{"formula": "CrLa2MgO6", "sg": "#148", "xc": "r²SCAN", "calculated bandgap energy [eV]": 0.0}
{"formula": "cubic perovskite AlO3Y", "case": "external pressure of 7.5 GPa", "xc": "GW (G₀W₀@PBE)", "calculated bandgap energy [eV]": 4.6}